Calculated properties

A surface Hf atom (bonded to 5 O and N, and to O of the adsorbate; 1.3 Å below the adsorbate-free surface's top heavy atom) beside intact adsorbed RuO4 on aminated m-HfO2(001) (3.8 μ-NH2 nm⁻², 3.8 μ-OH nm⁻²) (coverage 0.95 per nm²) was studied in r²SCAN ΔSCF on r²SCAN+rVV10 geometries (remark: its lab check passed, but had no case like this; the surface is metastable, as it has a lower form; less sure for a transition metal in a compound), where its core-level Hf 4f7/2 binding-energy shift (relative to the substrate's own line) equals -0.18 eV, its initial-state part of the Hf 4f7/2 shift (relative to the substrate's own line) equals -0.28 eV and its final-state (screening) part of the Hf 4f7/2 shift (relative to the substrate's own line) equals 0.10 eV.